{"compound": "HfZrNi6B", "space_group": "P4mm", "method": "DFT-PBE", "density [g/cm³]": 9.416, "mean distance to the nearest neighbour [Å]": 2.307, "lattice constant a [Å]": 3.617, "lattice constant c [Å]": 8.527, "mean distance from the Ni site to its first shell of neighbours [Å]": 2.528}
{"compound": "BaSrZr2O6", "space_group": "P4/mmm", "method": "PBE0@PBE", "theoretical band gap [eV]": 5.8}
{"compound": "tetragonal Mn2Sb", "space_group": "P4/nmm", "system": "+3% uniaxial strain along [001], other dimensions held", "method": "PET-OMat-S (machine-learned potential)", "energy relative to the unstrained cell [meV/atom]": 7.673, "uniaxial stress, positive in tension [GPa]": 4.344}
{"compound": "ZrSiC2", "space_group": "P63mc", "system": "+1.5% biaxial strain in the (0001) plane", "method": "PET-OMAD-S (machine-learned potential)", "volume [Å³ per atom]": 14}